Simulation summary

Calculations on Co5Ni6Ir (space group Immm) with r2SCAN yield an abs(m_spin) on Co (SOC) of 2.03 μ_B, an abs(m_spin) on Ni (SOC) of 0.79 μ_B, an abs(m_spin) on Ir (SOC) of 0.77 μ_B and a total spin magnetization with SOC of 14.65 μB per formula unit.

Calculations on CeCoSnH2 (space group P63/mmc) with HSE06 yield a maximum absolute site-projected moment within Co spheres of 1.17 μ_B and a maximum absolute site-projected moment within Ce spheres of 0.93 μ_B.